{"formula": "tetragonal ordered Zr₂Ga₀.₅Al₀.₅", "sg": "P4/mcc", "case": "neutral gallium-site vacancy, 24-atom cell", "xc": "SCAN+rVV10", "mean density of states in a window of roughly ±0.4 eV centred on E_F [states/eV per atom]": 1.053}
{"formula": "orthorhombic PdPt₂Ta", "sg": "Pmmn", "case": "substitutional hafnium on the tantalum site, 1 in 8", "xc": "r2SCAN+SOC", "mean density of states in a window of roughly ±0.4 eV centred on E_F [states/eV per atom]": 0.444}
{"formula": "monoclinic TiZrHfTe₆", "sg": "Cm", "xc": "HSE06+D3(BJ)", "remark": "doubtful: it includes the strain energy of another functional's geometry", "E_f [eV atom⁻¹]": -0.9}
{"formula": "tetragonal SnCdRb₂Te₄(100) surface", "sg": "I-42m", "case": "8.8 Å film", "xc": "DFT-r2SCAN", "surface energy σ [J/m²]": 0.2}
{"formula": "monoclinic Sc₆Si₂GeBr₆", "sg": "C2/m", "xc": "rev-vdW-DF2", "E_f [eV atom⁻¹]": -1.5}
{"formula": "tetragonal Au₄Mn₃", "sg": "I4/mmm", "case": "substitutional vanadium on the manganese site (14-fold site), 1 in 15", "xc": "mBEEF", "remark": "not the ground state; doubtful: it includes the strain energy of another functional's geometry", "substitutional energy [eV]": 0.2}
{"formula": "monoclinic AlYGe₂O₇", "sg": "C2", "case": "neutral germanium self-interstitial, 33-atom cell", "xc": "GW (G₀W₀@r2SCAN)", "computed maximum bandgap in the neighbourhood of the Fermi energy [eV]": 4.176, "computed HOMO-LUMO gap [eV]": 4.176}
{"formula": "monoclinic In₆NAs₅", "sg": "Cm", "case": "substitutional sulfur on the arsenic site (site 2 of 3), 1 in 15", "xc": "DFT-HSE06", "computed HOMO-LUMO gap [eV]": 0.000}